Q: What does optB88-vdW give for TaSiBi (P4/nmm)?
A: The volume is 21 Å³ per atom.

Q: What does PBEsol+DMFT give for TaW2Mo2C5 (No. 156)?
A: The largest lasting moment of a d shell in the paramagnet is 0.058 μB, the largest instantaneous moment of a d shell is 1.705 μB and the mass enhancement of the quasiparticles is 1.018.

Task: estimate the DFT (LDA) result for Ta3NbW4 (P4/mmm).
Answer: energy of formation -0.1 eV per atom

Task: estimate the DFT-r2SCAN result for K2PbGeBr6 (R3) (at 3 GPa) (remark: without LO-TO splitting).
Answer: top optical phonon 180 cm⁻¹

Q: What does DFT-PBEsol give for Fr2PI3Br2 (No. 8)?
A: The energy of formation is -1.1 eV per atom.

Q: What does DFT (LDA) give for Sr4Au4In3Ag (P1) (remark: doubtful: it includes the strain energy of another functional's geometry)?
A: The energy of formation is -0.6 eV per atom.

Q: What does MACE-MPA-0 (machine-learned potential) give for TiCu4Al (No. 65)?
A: The bulk modulus is 149 GPa.

Q: What does DFT-r2SCAN give for HfNBr (P4/nmm)?
A: The calculated band gap is 2.8 eV.

Task: estimate the MS1 result for NiAgCu3 (Imm2) (-3% biaxial strain in the (001) plane).
Answer: density of states within about 0.2 eV of the Fermi level 0.477 states/eV per atom

Q: What does DFT-r2SCAN give for CuNb2S5O (No. 1) (uniaxial strain ε = +3% along [010])?
A: The lattice constant a is 4.951 Å, the lattice constant b is 6.219 Å, the lattice constant c is 7.430 Å, the density is 3.637 g/cm³, the mean distance to the nearest neighbour is 2.167 Å and the longest distance from O to its first shell of neighbours is 2.029 Å.

Task: estimate the PET-MAD-S 1.6 (machine-learned potential) result for Hg5S3Te2 (I-4m2).
Answer: elastic constant C44 19.70 GPa, Poisson's ratio (Hill average) 0.369, longitudinal speed of sound in a polycrystal 2.919 km/s, transverse speed of sound in a polycrystal 1.329 km/s and elastic Debye temperature 144.2 K

Q: What does DFT-PBEsol give for monoclinic zirconium(IV) molybdate (No. 15) (uniaxial strain ∥ [001]: -2.25%, transverse dimensions constant) (remark: without LO-TO splitting)?
A: The top optical phonon is 1004 cm⁻¹.

Q: What does DFT-PBEsol give for YAgSeS (P3m1) (3 + 3 superlattice)?
A: The mean electronic relative permittivity is 8.099, the long-wavelength refractive index (mean over directions) is 2.846 and the birefringence (extraordinary less ordinary index) is -0.052.

Q: What does DFT-r2SCAN give for CaZnGeH (No. 129) (lattice parameters set to CaNiGeH values)?
A: The resistivity from phonons at 300 K (in the basal plane) is 13.22 μΩ cm, the resistivity from phonons at 300 K (along c) is 37.56 μΩ cm, the electron-phonon coupling constant λ is 0.404 and the electrons' mean free path at 300 K is 10.00 nm.

Q: What does DFT-PBEsol give for CaZn5Te6 (No. 156)?
A: The volume is 30 Å³ per atom.

Task: estimate the r2SCAN+D3(BJ) result for CdI2-type VI2 (P-3m1) (-3% uniaxial strain along [1-100]).
Answer: lowest optical phonon at the zone centre (negative if imaginary) 89.88 cm⁻¹